Calculated properties

Formula	Space group	Method	Result
TlBi2InO6	R3	DFT (r2SCAN)	E_form -1.27 eV/atom
CaLaAg4Si4	#123	DFT (r2SCAN)	L* value 72; a* 2; b* coordinate in CIELAB colour space -1; CIE 1976 a,b chroma 2
La2TiPt4Si3	#115	DFT (r2SCAN)	Re εr at 633 nm wavelength 2.5; optical dielectric constant (imaginary part, 633 nm) 15
CoSi4	#139	DFT (r2SCAN)	avg. Bader vol. (Co) 12.5 Å³; avg. Bader vol. (Si) 14.3 Å³
Na2Ni(SeO3)2	#147	r2SCAN+U	first-neighbor distance r(Se–O) 1.71 angstrom; first-neighbor distance r(Ni–O) 2.13 angstrom; first-neighbor distance r(Na–O) 2.55 angstrom
Ba2AuGe	Cmcm	DFT (r2SCAN)	L* value 65; a* 4; b* coordinate in CIELAB colour space 2; CIE 1976 a,b chroma 4
Ti3Ni4Bi2Sb2	I-42m	DFT (r2SCAN)	energy separation between the two highest valence bands 0.22 eV
YCuSi	#194	DFT (r2SCAN)	D(EF) 0.41 per eV per atom
RbTlPSe4	#11	r2SCAN+rVV10	avg. Bader charge (Rb) 0.79 e; avg. Bader charge (Tl) 0.60 e; avg. Bader charge (P) 0.52 e; avg. Bader charge (Se) -0.48 e
Zr6ON2	#58	DFT (r2SCAN)	small-sphere absorption in water over the 400–700 nm range 16 μm²/μm³; small-sphere absorption in water over the 700–1350 nm range 6.1 μm²/μm³
YbNi4P2	#136	DFT (r2SCAN)	imaginary part of the interband dielectric function at 0.5 eV 117; imaginary part of the interband dielectric function at 0.75 eV 53; imaginary part of the interband dielectric function at 1 eV 30; imaginary part of the interband dielectric function at 1.25 eV 24; imaginary part of the interband dielectric function at 1.5 eV 21; imaginary part of the interband dielectric function at 2 eV 14
TaRu2Te6	#12	r2SCAN+rVV10	absolute value of the nuclear quadrupole coupling constant of tantalum 1415 MHz; maximum tantalum nuclear quadrupole resonance (NQR) frequency 299 MHz
Ti2NiZn	P4/mmm	DFT (r2SCAN)	E_form -0.29 eV/atom
Pd2TeSe2	#11	DFT (r2SCAN)	avg. Bader charge (Pd) 0.06 e; avg. Bader charge (Te) 0.18 e; avg. Bader charge (Se) -0.15 e
Y5Cr2C7	#65	DFT (r2SCAN)	elastic modulus c44 115 GPa; elastic modulus c55 38.6 GPa; elastic modulus c66 51.5 GPa
Zr2Cu2Ga	P4/mbm	DFT (r2SCAN)	small-sphere absorption in water over the 400–700 nm range 17 μm²/μm³; small-sphere absorption in water over the 700–1350 nm range 5.1 μm²/μm³
La2ZrTiIr2	#72	DFT (r2SCAN)	per-atom electron population of the occupied La(5d) states 2.3; La 5d-band center vs. EF (occupied states) -1.77 eV; per-atom electron population of the occupied La(4f) states 0.2; La 4f-band center vs. EF (occupied states) -1.81 eV; per-atom electron population of the occupied Zr(4d) states 3.0; Zr 4d-band center vs. EF (occupied states) -2.33 eV
L12 Cu3Ag	Pm-3m	DFT (r2SCAN)	avg. Bader charge (Cu) 0.06 e; avg. Bader charge (Ag) -0.18 e
YCo3C	#221	DFT (r2SCAN)	modulus of elasticity in shear 74.2 GPa; elastic modulus 192 GPa; Poisson's ratio ν 0.30; density 7.46 g/cm^3; bulk modulus under hydrostatic loading 156 GPa; universal anisotropic index 0.63
Y4ZrRh5	#123	DFT (r2SCAN)	imaginary part of the interband dielectric function at 0.5 eV 82; imaginary part of the interband dielectric function at 0.75 eV 39; imaginary part of the interband dielectric function at 1 eV 31; imaginary part of the interband dielectric function at 1.25 eV 20; imaginary part of the interband dielectric function at 1.5 eV 15; imaginary part of the interband dielectric function at 2 eV 9.7
Ti2MnNiPd2Al2	P-4m2	DFT (r2SCAN)	unscreened free-carrier plasma energy ħω_p 3.54 eV; minimum Drude plasma frequency over polarization directions 3.47 eV; ħω of the lowest plasmon 16.06 eV; solar-weighted absorptance of an optically thick sample 47 %; daylight transmittance of a 10 nm film 19 %; hyperbolic bandwidth 0.00 eV
BaCaZnP2	#36	r2SCAN+rVV10	c-axis hole mass mh,c 0.33 m0; hole mass along the a-axis 0.62 m0; hole mass along the b-axis 1.8 m0
NaBa2O	#67	r2SCAN+rVV10	absolute value of the nuclear quadrupole coupling constant of barium 93.3 MHz; maximum barium nuclear quadrupole resonance (NQR) frequency 49.5 MHz; Vzz at the O nucleus -1.15 ×10²¹ V/m²; electric field gradient asymmetry η at the oxygen nucleus 0.11; absolute value of the nuclear quadrupole coupling constant of oxygen 0.709 MHz; maximum oxygen nuclear quadrupole resonance (NQR) frequency 0.212 MHz
Pt3Zn	#139	DFT (r2SCAN)	small-sphere absorption in water over the 400–700 nm range 12 μm²/μm³; small-sphere absorption in water over the 700–1350 nm range 2.8 μm²/μm³